| formula | system | theory | remark | result |
|---|---|---|---|---|
| amorphous InGaZnO4 (cooled at 270 K/ps) | Ga atom (bonded to 4 O; 3.38 Å from the defect) at an O vacancy holding one H (charge +1; as H on metal; the missing O was bonded to 2 In and 1 Ga; nearest metals Ga at 1.9 Å, In at 2.3 Å, In at 2.6 Å, Zn at 2.8 Å and In at 3.1 Å) | LAK on r2SCAN geometries | such values missed their lab check; a learned potential made the glass | quadrupole coupling C_Q of ⁷¹Ga 15.1 MHz |
| amorphous In-Ga-Zn-O (In:Ga:Zn = 4:2:3) | Ga atom (bonded to 5 O; 2.48 Å from the defect) at interstitial H (charge +1; as a hydroxyl; nearest metals Zn at 2.3 Å, In at 2.4 Å, Ga at 2.5 Å, Zn at 2.7 Å and In at 3.0 Å) | HSE06 on r2SCAN geometries | such values missed their lab check; a learned potential made the glass; includes a lasting rearrangement of the glass | quadrupole coupling C_Q of ⁷¹Ga 14.6 MHz |
| amorphous In-Ga mixed oxide with a molar In-to-Ga ratio of 1:5 | Ga atom (bonded to 4 O; 3.42 Å from the defect) at interstitial H (charge -1; as H on metal; nearest metals Ga at 1.6 Å, Ga at 2.6 Å, Ga at 3.1 Å, Ga at 3.2 Å and Ga at 3.3 Å) | r2SCAN | such values missed their lab check; a learned potential made the glass; usually not the lowest form at this charge; the sign means little, as η is near 1 | quadrupole coupling C_Q of ⁷¹Ga 20.5 MHz; field-gradient asymmetry η 0.91 |
| amorphous In-Ga mixed oxide with a molar In-to-Ga ratio of 1:2 | Ga atom (bonded to 4 O at 1.83 to 1.89 Å) (the higher in coupling of 2 such), defect-free, quenched sample 1 | r2SCAN | such values missed their lab check; a learned potential made the glass | quadrupole coupling C_Q of ⁷¹Ga 21.2 MHz; field-gradient asymmetry η 0.38 |
| amorphous In-Ga-Zn oxide (In:Ga:Zn = 1:2:1) | Ga atom (bonded to 5 O; 3.01 Å from the defect) at interstitial H (charge +1; as a hydroxyl; nearest metals In at 2.5 Å, Ga at 2.5 Å, In at 2.6 Å, Ga at 3.0 Å and Ga at 3.0 Å) | HSE06 on r2SCAN geometries | such values missed their lab check; a learned potential made the glass; includes a lasting rearrangement of the glass | quadrupole coupling C_Q of ⁷¹Ga 9.7 MHz |
| amorphous In-Ga-Zn-O (In:Ga:Zn = 1:3:2) | Ga atom (bonded to 4 O; 3.67 Å from the defect) at an O vacancy holding one H (charge -1; as H on metal; the missing O was bonded to 3 Ga; nearest metals Ga at 1.4 Å, In at 2.1 Å, Zn at 2.4 Å, Ga at 3.3 Å and Ga at 3.4 Å) | HSE06 on r2SCAN geometries | such values missed their lab check; a learned potential made the glass; metals trap two of the electrons, and in HSE06 such forms are almost never as stable as charge +1 | quadrupole coupling C_Q of ⁷¹Ga -18.3 MHz |
| am-Ga2O3 | Ga atom (bonded to 4 O; 3.93 Å from the defect) at an O vacancy (charge 0; the missing O was bonded to 2 Ga; nearest metals Ga at 1.3 Å, Ga at 1.6 Å, Ga at 3.0 Å, Ga at 3.5 Å and Ga at 3.7 Å) | HSE06 on r2SCAN geometries | such values missed their lab check; a learned potential made the glass; includes a lasting rearrangement of the glass | quadrupole coupling C_Q of ⁷¹Ga -20.2 MHz |
| amorphous In-Ga mixed oxide with a molar In-to-Ga ratio of 1:1 | Ga atom (bonded to 5 O; 3.51 Å from the defect) at an O vacancy (charge 0; the missing O was bonded to 3 In and 1 Ga; nearest metals Ga at 1.7 Å, In at 2.0 Å, In at 2.5 Å, In at 2.7 Å and In at 3.2 Å) | LAK on r2SCAN geometries | such values missed their lab check; a learned potential made the glass; it may ionize in a larger cell | quadrupole coupling C_Q of ⁷¹Ga 18.3 MHz |
| amorphous In-Ga-Zn-O (In:Ga:Zn = 1:4:1) | Ga atom (bonded to 5 O; 3.53 Å from the defect) at interstitial H (charge +1; as a hydroxyl; nearest metals In at 2.4 Å, Ga at 2.5 Å, Ga at 2.6 Å, Ga at 2.8 Å and Ga at 3.0 Å) | HSE06 on r2SCAN geometries | such values missed their lab check; a learned potential made the glass | quadrupole coupling C_Q of ⁷¹Ga -16.0 MHz |
| amorphous In-Ga mixed oxide with a molar In-to-Ga ratio of 3:1 | Ga atom (bonded to 4 O at 1.86 to 1.97 Å), defect-free, quenched sample 2 | HSE06 on r2SCAN geometries | such values missed their lab check; a learned potential made the glass; the sign means little, as η is near 1 | quadrupole coupling C_Q of ⁷¹Ga 30.9 MHz |
| amorphous In-Ga-Zn-O (In:Ga:Zn = 1:1:4) | Ga atom (neighbours O at 1.86, 1.86 and 1.87 Å; H at 1.53 Å; nearest metal Zn at 2.88 Å; 1.53 Å from the defect) at interstitial H (charge -1; as H on metal; nearest metals Ga at 1.5 Å, Ga at 2.3 Å, Zn at 2.5 Å, Zn at 3.0 Å and Ga at 3.1 Å) | r2SCAN | such values missed their lab check; a learned potential made the glass; usually not the lowest form at this charge | quadrupole coupling C_Q of ⁷¹Ga -24.1 MHz; field-gradient asymmetry η 0.21 |
| amorphous In-Ga-Zn-O (In:Ga:Zn = 2:1:3) | Ga atom (bonded to 5 O; 2.66 Å from the defect) at an O vacancy holding one H (charge -1; as H on metal; the missing O was bonded to 1 In, 2 Ga and 1 Zn; nearest metals Ga at 1.3 Å, In at 1.7 Å, Zn at 2.7 Å, Ga at 3.1 Å and Zn at 3.3 Å) | LAK on r2SCAN geometries | such values missed their lab check; a learned potential made the glass; metals trap two of the electrons, and in HSE06 such forms are almost never as stable as charge +1 | quadrupole coupling C_Q of ⁷¹Ga 25.3 MHz |
| amorphous In-Ga-Zn-O (In:Ga:Zn = 4:1:1) | Ga atom (bonded to 5 O; 3.33 Å from the defect) at interstitial H (charge -1; as H on metal; nearest metals Zn at 1.8 Å, In at 1.8 Å, In at 2.8 Å, Ga at 2.9 Å and In at 3.0 Å) | LAK on r2SCAN geometries | such values missed their lab check; a learned potential made the glass; usually not the lowest form at this charge | quadrupole coupling C_Q of ⁷¹Ga 8.2 MHz |
| amorphous Ga-Zn mixed oxide with a molar Ga-to-Zn ratio of 5:1 | Ga atom (bonded to 5 O; to 4 O without the defect; 2.96 Å from the defect) at an O vacancy holding one H (charge -1; as H on metal; the missing O was bonded to 3 Ga; nearest metals Ga at 1.5 Å, Ga at 1.7 Å, Ga at 1.9 Å, Ga at 3.3 Å and Ga at 3.5 Å) | HSE06 on r2SCAN geometries | such values missed their lab check; a learned potential made the glass; metals trap two of the electrons, and in HSE06 such forms are almost never as stable as charge +1; the sign means little, as η is near 1 | quadrupole coupling C_Q of ⁷¹Ga -21.8 MHz |
| amorphous In-Ga-Zn oxide (In:Ga:Zn = 2:1:1) | Ga atom (bonded to 4 O at 1.78 to 1.88 Å), defect-free, quenched sample 5 | r2SCAN with semicore states | such values missed their lab check; a learned potential made the glass | quadrupole coupling C_Q of ⁷¹Ga -19.7 MHz |
| amorphous In-Ga-Zn-O (In:Ga:Zn = 3:1:2) | Ga atom (neighbours O at 1.82, 1.87 and 1.88 Å; H at 1.56 Å; nearest metal Zn at 2.91 Å; 1.56 Å from the defect) at interstitial H (charge -1; as H on metal; nearest metals Ga at 1.6 Å, Zn at 2.1 Å, In at 3.1 Å, Zn at 3.2 Å and In at 3.3 Å) | r2SCAN | such values missed their lab check; a learned potential made the glass; usually not the lowest form at this charge; includes a lasting rearrangement of the glass | quadrupole coupling C_Q of ⁷¹Ga -27.7 MHz; field-gradient asymmetry η 0.06 |